monoclinic SiAs in C2/m, at 6 GPa by HSE06+D3(BJ) => volume per atom 19 Å3/atom
MgAu₂Al in #123 by r2SCAN+SOC => volume per atom 17 Å3/atom